| Compound | Space group | System | Method | Remark | Result |
|---|---|---|---|---|---|
| HfZrCN | P4mm | neutral V(Hf) defect (next to 4 C and 2 N), 48-atom cell | hybrid DFT (HSE06) | - | DOS within ~0.4 eV of E_F 0.177 states/eV per atom |
| BeZnS2 | Pna21 | (100) surface, 6.2 Å film | hybrid DFT (HSE06) | - | surface energy γ 0.47 J/m^2 |
| Ba3Pd2Ag7 | C2/m | neutral Ag interstitial, 36-atom cell, from the pure elements | MACE-MPA-0 (machine-learned potential) | - | E_f 1.50 eV |
| yttrium niobate (YNbO₄) | P2/c | - | MACE-MPA-0 (machine-learned potential) | - | formation enthalpy -3.27 eV per atom |
| Ag₈As(100) | I4/mmm | 4.3 Å film | r²SCAN+SOC | - | E_vac − E_F 3.96 eV |
| Ir₃Co(100) | I4/mmm | 3.7 Å film | hybrid DFT (HSE06) | doubtful: it includes the strain energy of another functional's geometry | surface energy γ 2.80 J/m^2 |
| NaScBi₂O₆ | R3 | Te(Bi) defect (site 1 of 2), 1 in 8 | BEEF-vdW | doubtful | calculated largest gap near E_F 1.025 eV |
| Ca₄IrCu | C2/c | neutral Ca(Cu) defect, 24-atom cell | mBEEF | - | DOS within ~0.4 eV of E_F 0.615 states/eV per atom |
| BaSr₂Zn | - | (110)-oriented slab, about 8 Å thick (on the ordered crystal's own axes), with Ca for the outermost Ba | N12 | - | calculated band gap 0.00 eV |
| Ga₂Al₂AsSb₃ | Pm | Pb(Ga) defect (site 4 of 4), 1 in 8 | hybrid DFT (HSE06) | doubtful: it includes the strain energy of another functional's geometry | ΔE_sub 1.66 eV |
| LaPtGa₃ | I4mm | - | hybrid DFT (HSE06) | doubtful: it includes the strain energy of another functional's geometry | formation enthalpy -0.96 eV per atom |
| Fe13Co2Pt | P4/mmm | - | PET-OMat-S (machine-learned potential) | - | arithmetic mean of the Voigt and Reuss shear moduli 81.23 GPa; VRH Young's modulus 208.4 GPa; elastic stiffness c11 230.0 GPa; elastic stiffness c12 125.4 GPa; elastic stiffness c13 124.2 GPa; elastic stiffness c33 229.9 GPa |
| TiNbCo₅Al | P4/mmm | neutral V(Al) defect, 32-atom cell, from the pure elements | DFT (PBEsol) | - | E_f 2.94 eV |
| rock-salt uranium arsenide | - | - | DFT (r2SCAN) | - | magnetic moment 1.36 μ_B/atom |
| AgCuF₆ | R-3 | - | DFT (r2SCAN) | - | a 5.027 angstrom; cell parameter along the c axis 13.69 angstrom |
| CsVCl6 | C2/m | (010) surface, 6.9 Å film | WC | - | electron affinity χ 5.85 eV |
| MnAl₅(10-10) | P-62m | 16.2 Å film | DFT (r2SCAN) | - | surface energy γ 1.40 J/m^2 |
| MgCdZr₆ | Cmmm | - | LAK | doubtful: it includes the strain energy of another functional's geometry | formation enthalpy 0.04 eV per atom |
| Pd3CoPtNi7 | Pmm2 | - | PET-OMat-S (machine-learned potential) | - | volume 12.5 Å3/atom |
| ScSbSe3 | - | Ge substituting for Sb in a sheet, 1 in 4 | SOGGA | - | calculated largest gap near E_F 0.496 eV; calculated energy gap between occupied and unoccupied states 0.000 eV |
| FePd₃ | C2/m | Cd(Pd) defect (site 3 of 3), 1 in 24 | TM | doubtful: it includes the strain energy of another functional's geometry | ΔE_sub -0.14 eV |
| UO₂Br | Cmcm | ultrathin sheet, 1 layer | r²SCAN+D3(BJ) | - | magnetic moment 0.25 μ_B/atom |
| LaLuO3 | P3m1 | (11-20) surface, 3.7 Å film | AM05 | - | electron affinity χ 0.90 eV |
| BaBi₄O₆Br₂ | I4/mmm | neutral V(O) defect (next to 4 Bi), 26-atom cell | DFT (LDA) | - | DOS within ~0.4 eV of E_F 0.237 states/eV per atom |